Calculated properties

According to r²SCAN+rVV10, wurtzite GaN with Li on 4.17% of the cation sites and Hf on 8.33% of the cation sites (stress-free, one quasi-random Ga42Hf4Li2N48 cell, single domain) (remark: not checked against measurements) has a piezoelectric stress coefficient e33 of 1.02 C/m², a piezoelectric stress coefficient e31 of -0.46 C/m², a piezoelectric stress coefficient e15 of -0.29 C/m² and a substrate-clamped piezoelectric coefficient (e31,f) of -0.78 C/m².
According to r²SCAN+rVV10, Pca2_1 Hf0.5Zr0.5O2:Y with 6.25% Y on the cation sublattice and 1.56% compensating plus 1.56% uncompensated V_O on the O sublattice (at zero stress, single quasirandom Hf15Zr15Y2O62 supercell without domain walls, tensor axes: 1 long axis, 3 along P (P = 0 in fluorite)) (remark: not checked against measurements) has a piezoelectric stress coefficient e33 of -1.58 C/m², a piezoelectric stress coefficient e31 of -1.30 C/m², a piezoelectric stress coefficient e32 of -1.58 C/m², a piezoelectric stress coefficient e15 of -0.21 C/m² and a piezoelectric stress coefficient e24 of 0.58 C/m².